compound & case & functional & remark & result \\
\hline
t-phase ZrO2 (space group P42/nmc) with 6.25 cation% Y and 3.12 cation% W & relaxed lattice parameters and positions (zero stress), one Zr29Y2WO64 SQS, no configurational averaging & r2SCAN+rVV10 & this method missed its lab check & energy relative to the polar orthorhombic Pca2_1 phase 7.8 meV per formula unit \\
InGaZnO4 in the amorphous phase & O atom (bonded to 2 Ga and 1 Zn; 2.49 Å from the defect) at an O vacancy with one H 2.4 Å away (charge -1; as H on metal; the missing O was bonded to 3 In and 1 Ga; the metals nearest to the vacant site are Ga at 1.4 Å, In at 1.9 Å, In at 2.1 Å, In at 2.5 Å and Ga at 3.4 Å) & LAK on r2SCAN geometries & such values missed their lab check; a learned potential made the glass; it may ionize in a larger cell; metals trap two of the electrons, and in HSE06 such forms are almost never as stable as charge +1 & electric quadrupole coupling constant C_Q of the O-17 nucleus 5.26 MHz \\